First-principles data

BaPd2As2 (P4/mmm) was studied in r²SCAN+rVV10, where its magnetic moment equals 0.00 μ_B/atom.
Within r²SCAN+rVV10, Tl₄BaI₆ (P4/mnc) is found to have a magnetic moment of 0.00 μ_B/atom.
La₂ThO₄I₂ (I4/mmm) was studied in r²SCAN+D4, where its magnetic moment equals 0.00 μ_B/atom.
ScAlO₃ (P6₃cm) was studied in r²SCAN, where its magnetic moment equals 0.00 μ_B/atom.
Na2SiAs2 (Ibam) was studied in r²SCAN+rVV10, where its magnetic moment equals 0.00 μ_B/atom.
Rb₂ScAlAs₄ (P4₂/m) was studied in r²SCAN+rVV10, where its magnetic moment equals 0.00 μ_B/atom.
Within r²SCAN+D4, LiSc(CN₂)₂ (P2/m) is found to have a magnetic moment of 0.00 μ_B/atom.
Within r²SCAN+rVV10, Ba₂Ir (Fm3̄m) is found to have a magnetic moment of 0.00 μ_B/atom.
Within r²SCAN, AuGe₂Te₃ (P3̄m1) is found to have a magnetic moment of 0.00 μ_B/atom.
Ta₂NbO₃ (P4/mmm) was studied in r²SCAN, where its magnetic moment equals 0.00 μ_B/atom.
RbPdTlH₂ (P6̄m2) was studied in r²SCAN+rVV10, where its magnetic moment equals 0.00 μ_B/atom.
Li₂Cd₃SiAs₄ (C2) was studied in r²SCAN, where its magnetic moment equals 0.00 μ_B/atom.
BaRu4Sb12 (Im-3) was studied in r²SCAN, where its magnetic moment equals 0.00 μ_B/atom.
CaAl2Si2-type BaCd₂As₂ was studied in r²SCAN, where its magnetic moment equals 0.00 μ_B/atom.
Li₄ScTaO₆ (Immm) was studied in r²SCAN, where its magnetic moment equals 0.00 μ_B/atom.
WO₂F₂ (Cmcm) was studied in DFT-LDA, where its magnetic moment equals 0.00 μ_B/atom.
Within r²SCAN, Heusler YPd₂Bi is found to have a magnetic moment of 0.00 μ_B/atom.
LiIn₂AlF₆ (Fm3̄m) was studied in r²SCAN, where its magnetic moment equals 0.00 μ_B/atom.
Au₃InSb₂ (P6₃/mmc) was studied in r²SCAN+rVV10, where its magnetic moment equals 0.00 μ_B/atom.
Within BEEF-vdW, Yb2CdPb (P4/mmm) is found to have a magnetic moment of 0.00 μ_B/atom.
PaRuSn (P6̄2m) was studied in r²SCAN, where its magnetic moment equals 0.00 μ_B/atom.
CaIr2Si2 (I4/mmm) was studied in r²SCAN, where its magnetic moment equals 0.00 μ_B/atom.
Li7Au2N3 (R-3m) was studied in r²SCAN, where its magnetic moment equals 0.00 μ_B/atom.
InAlCl4 (I41/a) was studied in HSE06+D3, where its magnetic moment equals 0.00 μ_B/atom.
Within r²SCAN, Sr2BeSi2O7 (P-421m) is found to have a magnetic moment of 0.00 μ_B/atom.
Within r²SCAN+rVV10, BiSF (Pnma) is found to have a magnetic moment of 0.00 μ_B/atom.
Within r²SCAN, RaAg₂ (Fd3̄m) is found to have a magnetic moment of 0.00 μ_B/atom.
Within r²SCAN, Sb2O5 (C2/c) is found to have a magnetic moment of 0.00 μ_B/atom.
Within r²SCAN, PbTi(BO₃)₂ (R3̄) is found to have a magnetic moment of 0.00 μ_B/atom.
Within r²SCAN, La3PCl3 (Pm-3m) is found to have a magnetic moment of 0.00 μ_B/atom.
CoNiBe2 (P4/mmm) was studied in r²SCAN, where its magnetic moment equals 0.00 μ_B/atom.
Within r²SCAN, Rb₂ZnTiO₄ (P2₁) is found to have a magnetic moment of 0.00 μ_B/atom.